Computed values

the gas-phase protolysis of bis(ethylene)(cyclopentadienyl)rhodium(I) with HBr to Rh(C₂H₄)₂Br + CpH was studied in ωB97X-D3(BJ), where its Rh-C distance (reacting bond in the first reactant) equals 2.20 Å, its Rh-C Mayer bond order (reacting bond in the first reactant) equals 1.83, its Hirshfeld charge on the Rh in the first reactant equals 0.37 e, its H-Br distance (reacting bond in the second reactant) equals 1.42 Å and its H-Br Mayer bond order (reacting bond in the second reactant) equals 0.99.